LDA predicts that Ti4O5 (I4/m) (compare: mixture) has a computed band gap in LDA of 0.00 eV. r2SCAN+rVV10 gives Mg(NO3)2·2H2O (P21/c) a formation energy of -1.0 eV/atom. Experimentally, it has a formation enthalpy of -336.8 kcal/mol for Mg(NO3)2(H2O)2 (298 K).